Calculated properties

According to DFT-PBEsol, SrSc<sub>2</sub>S<sub>3</sub>O (No. 36) ((001) in-plane biaxial strain of +2.25%) has a computed E<sub>g</sub> (direct) of 1.228 eV.
According to r2SCAN0, CO<sub>2</sub> (No. 136) has a computed E<sub>g</sub> (direct) of 9.858 eV.
At the BEEF-vdW level, TlSe-type InGaSe2 (I4/mcm) (remark: doubtful: the gap is so narrow that the bands may be crossed or inverted) shows a computed E<sub>g</sub> (direct) of 0.171 eV.
According to DFT-HSE06, ZnSe (No. 186) (initial symmetry P63mc, configuration 1) has a computed E<sub>g</sub> (direct) of 2.460 eV. Measurements on ZnSe (cubic, F-43m) find a band gap of 2.6 eV.
At the WC level, WTeO6 (P6/mmm) shows a computed E<sub>g</sub> (direct) of 0.230 eV.
At the HSE06+D3 level, LaClAt<sub>2</sub> (No. 160) (+3% (0001) biaxial strain, out-of-plane dimension fixed) shows a computed E<sub>g</sub> (direct) of 2.976 eV and a harmonic average of the effective mass of holes over crystal directions of 0.595 m0.
According to HISS, RbCl<sub>2</sub> (No. 139) ((110) in-plane biaxial strain of +1.5%) has a computed E<sub>g</sub> (direct) of 5.239 eV, a total energy per atom referenced to zero strain of 1.094 meV per atom and an average in-plane stress (tensile positive) of 0.294 GPa.
According to M06-SX, K<sub>2</sub>H<sub>4</sub>SnS<sub>2</sub>O<sub>10</sub> (No. 2) has a computed E<sub>g</sub> (direct) of 5.158 eV.